{"formula": "glassy Si40N40O20", "case": "O(N), mean over sites", "xc": "r2SCAN", "remark": "the same calculation in HSE06 failed its lab check in oxides; a learned potential made the glass", "transition level above valence band (+1/0) [eV]": 2.29, "transition level above valence band (0/-1) [eV]": 1.43, "transition level above valence band (+1/-1) [eV]": 1.86}
{"formula": "glassy Si79C10N11 (density 2.364 g/cm³)", "xc": "r2SCAN+rVV10", "remark": "a learned potential made the glass", "Cahill-Pohl minimum thermal conductivity at 300 K [W/(m K)]": 1.1, "Cahill-Pohl minimum thermal conductivity at high temperature [W/(m K)]": 1.4, "longitudinal speed of sound [km/s]": 7.73, "transverse speed of sound [km/s]": 4.67}
{"formula": "amorphous Si56Mg39Ti5 oxide", "xc": "r2SCAN+rVV10", "remark": "a learned potential made the glass", "density [g/cm³]": 2.758, "Young's modulus [GPa]": 89.526, "mean coordination of the cations": 4.364, "mean bond length [Å]": 1.812, "formation energy [eV/atom]": -2.990}
{"formula": "glassy Si42.86N57.14 (at.%)", "case": "Ag(Si), mean over sites", "xc": "HSE06", "remark": "this method failed its lab check in oxides; a learned potential made the glass", "transition level above valence band (0/-2) [eV]": 1.24, "transition level below conduction band (0/-2) [eV]": 2.97}